Ni2AuSn2Sb2 (space group No. 166), (10-11) facet, 3.7 Å slab by GGA-PBEsol (remark: doubtful) → work function 4.49 eV
LaNi2SnP, (100) surface slab, slab thickness of about 11 Å, surface indexed in the ordered cell by GGA-PBEsol → work function 3.86 eV
Pt8Al (space group I4/mmm), (100) surface, 4.1 Å film by GGA-PBEsol → work function 5.29 eV
BaY2Ag3 (space group No. 123), (110) facet, 10.5 Å slab by GGA-PBEsol → work function 2.92 eV
LaIrZn (space group No. 187), (11-20) facet, 8.6 Å slab by r2SCAN+D3(BJ)-ATM+SOC → work function 3.33 eV
Pt6Ni5Al (space group C2/m), (100) surface, 12.9 Å film by HSE06 hybrid DFT (remark: doubtful) → work function 4.72 eV
RhAuIn4 (space group No. 123), (101) facet, 11.1 Å slab by GGA-PBEsol → work function 4.10 eV
TaNb2VC2 (space group No. 156), (11-20) facet, 6.1 Å slab by GGA-PBEsol → work function 3.50 eV